Computed values

MoN (space group Pnma), dissolved Li, rich limits set by the pure elements or spontaneous vacancies, ignoring other compounds by r2SCAN (remark: this method missed its lab check; the perfect host can distort, which makes this less sure; this route is in doubt) => equilibrium activation energy of diffusion by Mo vacancies, from its most stable site (Mo-rich) 3.41 eV, equilibrium activation energy of diffusion by Mo vacancies, from its most stable site (N-rich) 2.38 eV
molybdenum phosphide (space group P-6m2), solute Sc atoms, element-rich limits at μ_i = μ_i(pure element) or where a vacancy formation energy reaches zero, other compounds neglected by optB86b-vdW on r2SCAN geometries (remark: the same calculation in r2SCAN missed its lab check; this route is in doubt) => equilibrium activation energy of diffusion by Mo vacancies, from its most stable site (Mo-rich) 6.11 eV, equilibrium activation energy of diffusion by Mo vacancies, from its most stable site (P-rich) 4.74 eV
trimolybdenum silicide (space group Pm-3n), solute Ru atoms, element-rich limits at μ_i = μ_i(pure element) or where a vacancy formation energy reaches zero, other compounds neglected by RPBE on r2SCAN geometries (remark: the same calculation in r2SCAN missed its lab check; this route is in doubt) => equilibrium activation energy of diffusion by Mo vacancies, from its most stable site (Mo-rich) 4.44 eV, equilibrium activation energy of diffusion by Mo vacancies, from its most stable site (Si-rich) 3.97 eV